Formula  Case  Theory  Isotropic ¹¹B hyperfine coupling constant [MHz]  Axial part b of the boron-11 hyperfine tensor (where A∥ = a + 2b) [MHz]  Nuclear quadrupole coupling constant of ¹¹B [MHz]  Integrated spin magnetization in the atom's Voronoi volume [electrons]
zinc-blende boron nitride  S_N-Va_B, charge -1, spin 1/2, about C3v symmetry, nucleus: B with 4 N at 1.49 to 1.58 Å, 2.83 Å from the atom with the most spin, mean of 6 alike  PBEsol on HSE06 geometries  -3.79  0.87  -0.88  -0.001